{"formula": "Mo(N(CH3)2)4 adsorbed on Mo(110) precovered with 11.4 O per nm²", "case": "1.75 nm² cell", "xc": "optB88-vdW//rev-vdW-DF2", "remark": "the same calculation in rev-vdW-DF2 missed its lab check on clean surfaces; includes a transfer of charge that depends on the cell, and is probably overstated; an adsorbed state may be short-lived; it may split as it lands; the layer has a lower arrangement that the search missed; it binds differently on the clean surface", "ΔΔE_ads vs. clean surface (positive = weaker binding) [eV]": 1.48}